Simulation summary

one additional Mg atom in an amorphous SiOₓ network with x = 1.75, charge state +2, ground-state site in each structural model, averaged over models by r2SCAN (remark: this method missed its lab check; the glass is a bond-switching model) -> NN distance around Mg 2.02 Å